Calculated properties

We ran r²SCAN on hexagonal InNb4C2Se [P-6m2] and found that its hyperbolic window width is 0.00 eV and its average imaginary part of the interband relative permittivity (800–2500 nm) is 40.